Simulation summary

compound & symmetry & system & method & result \\
\hline
Rb$_{3}$AuC$_{4}$N$_{4}$ & R3c & - & HSE06 & calculated band gap E$_{g}$ 5.69 eV \\
La$_{2}$YScO$_{6}$ (lanthanum yttrium scandium oxide) & P$\bar{6}$m2 & - & r2SCAN & ρ 4.282 g/cm^3; mean nearest-neighbor separation 2.264 angstrom; lattice parameter a 6.070 angstrom; c lattice constant 6.169 angstrom; average distance from Y to its 6 nearest neighbors 2.275 angstrom; average distance from Sc to its 6 nearest neighbors 2.215 angstrom \\
Mg$_{2}$Hg$_{2}$SeTe$_{3}$ & P$\bar{4}$m2 & - & PET-OMat-S (machine-learned potential) & Voigt–Reuss–Hill shear modulus 11.16 GPa; VRH-averaged elastic modulus E 30.28 GPa; C$_{11}$ 55.33 GPa; C$_{12}$ 19.87 GPa; C$_{13}$ 30.71 GPa; C$_{33}$ 43.74 GPa \\
AlNbO$_{4}$ (aluminum niobium oxide) & P2/c & - & r2SCAN+D3(BJ)-ATM & minimum optical phonon frequency ω$_{min}$ at the Γ point (imaginary modes negative) 157.2 cm^-1; mean electronic dielectric constant ε$_{∞}$ 4.637; polarization-averaged long-wavelength refractive index 2.154 \\
Ba2ZnO2ClBr & I4mm & - & PBEsol & C$_{13}$ 24.94 GPa; C$_{33}$ 42.88 GPa; C$_{44}$ 19.36 GPa; VRH Poisson's ratio 0.275; polycrystalline longitudinal elastic wave velocity v$_{l}$ 3.747 km/s; v$_{t}$ (polycrystal) 2.089 km/s \\
TiCu2 & P6/mmm & - & MS2 & volume per atom 12.8 Å3/atom \\
HgMg$_{5}$S$_{4}$Te$_{2}$ & R3 & - & v2-sregTM & calculated band gap E$_{g}$ 1.60 eV \\
AuGe$_{2}$SiP$_{4}$ & Fmm2 & - & PBEsol & minimum optical phonon frequency ω$_{min}$ at the Γ point (imaginary modes negative) 68.72 cm^-1 \\
BaRhGeSi$_{2}$ & I4mm & - & PBEsol & minimum optical phonon frequency ω$_{min}$ at the Γ point (imaginary modes negative) 120.5 cm^-1; basal-plane resistivity due to electron-phonon scattering at room temperature 31.04 μΩ-cm; c-axis resistivity due to electron-phonon scattering at room temperature 27.87 μΩ-cm; electron-phonon coupling parameter 0.426; electronic mean free path ℓ at room temperature 7.507 nm \\
Ca2ScIO6 & R3 & - & r2SCAN & minimum optical phonon frequency ω$_{min}$ at the Γ point (imaginary modes negative) 94.31 cm^-1 \\
BaZn$_{2}$Al$_{2}$ intermetallic & P4/mmm & - & r2SCAN & ρ 4.818 g/cm^3; mean nearest-neighbor separation 2.814 angstrom; lattice parameter a 4.294 angstrom; c lattice constant 6.020 angstrom; mean distance d$_{avg}$ of the 16 nearest atoms from the Ba site 3.521 angstrom \\
WSnS$_{4}$ (tungsten tin sulfide) & P$\bar{6}$m2 & - & HSE06+D3(BJ) & calculated band gap E$_{g}$ 0.56 eV \\
chalcopyrite CuAlSe$_{2}$ & - & - & r2SCAN & ΔE$_{f}$ -0.76 eV/atom \\
InGa$_{4}$Sb$_{5}$ (indium gallium antimonide) & R3m & +2.4% (0001) biaxial strain & HSE06 & calculated E$_{g}$^dir 0.273 eV; strain energy 12.21 meV atom⁻¹; mean in-plane normal stress in the tension-positive convention 2.534 GPa \\
MgCdZn$_{2}$Te$_{4}$ (magnesium cadmium zinc telluride) & P$\bar{4}$2m & - & PBEsol & volume per atom 30.7 Å3/atom \\
ScNiC$_{2}$ (scandium nickel carbide) & Amm2 & - & revTPSS & calculated band gap E$_{g}$ 0.00 eV \\